DFT results

r2SCAN+rVV10 gives Y4P3S (R-3m) a difference in reflectivity between polarization directions at a wavelength of 1550 nm of 1 points.